Computed values

formula	space group	case	theory	remark	result
Al8P2As3Sb3	P3m1	uniaxial strain ε = -2.4% along [0001]	r2SCAN	-	strain energy 6.225 meV/atom; applied uniaxial stress (σ > 0 for tension) -3.361 GPa
Au3Cu3Sn5Bi	P3m1	+2.4% biaxial strain parallel to (0001)	PET-OMAD-S (machine-learned potential)	-	strain energy 9.714 meV/atom; average in-plane stress (σ_xx + σ_yy)/2 (tensile > 0) 3.017 GPa
InAlP2	P3m1	+2% biaxial strain parallel to (11-20), zero out-of-plane strain	PBEsol	-	strain energy 9.831 meV/atom; average in-plane stress (σ_xx + σ_yy)/2 (tensile > 0) 3.345 GPa
Hf2ZrGeSi2N8	C2	uniaxial strain ε = +2% along [010]	PET-OMAD-S (machine-learned potential)	-	strain energy 2.342 meV/atom; applied uniaxial stress (σ > 0 for tension) 3.234 GPa
KRbAu2O4	Amm2	-3% biaxial strain in the (001) plane	PBEsol	-	strain energy 11.14 meV/atom; average in-plane stress (σ_xx + σ_yy)/2 (tensile > 0) -2.727 GPa
CuAu-type InGaAs2	-	+0.8% biaxial strain parallel to (001)	LDA	-	strain energy 0.933 meV/atom; average in-plane stress (σ_xx + σ_yy)/2 (tensile > 0) 0.743 GPa
LuAgV4O12	P-1	+0.5% biaxial strain in the (001) plane	MACE-MPA-0 (machine-learned potential)	-	strain energy 0.258 meV/atom; average in-plane stress (σ_xx + σ_yy)/2 (tensile > 0) 0.514 GPa
half-Heusler magnesium silver antimonide	-	+2.4% biaxial strain parallel to (001), zero out-of-plane strain	MACE-MPA-0 (machine-learned potential)	-	strain energy 9.076 meV/atom; average in-plane stress (σ_xx + σ_yy)/2 (tensile > 0) 2.406 GPa
H4Pb2CuO4Cl2	P4mm	-1% biaxial strain in the (001) plane	CHGNet 0.3.0 (machine-learned potential)	-	strain energy 0.606 meV/atom; average in-plane stress (σ_xx + σ_yy)/2 (tensile > 0) -0.625 GPa
ZrS2 (zirconium disulfide)	-	two-dimensional crystal, +3% in-plane biaxial strain	GFN1-xTB (tight binding)	-	strain energy 19.91 meV/atom; mean in-plane stress (σ_xx + σ_yy)/2 (negative in compression) 2.653 N/m
HgZnSe2	P3m1	+2.4% axial strain along [1-100] at fixed cross-section	PET-OMat-S (machine-learned potential)	-	strain energy 3.377 meV/atom; applied uniaxial stress (σ > 0 for tension) 1.618 GPa
Ti2S3O	Amm2	-1.6% uniaxial strain along [010]	LDA	doubtful: it includes the strain energy of another functional's geometry	strain energy -0.126 meV/atom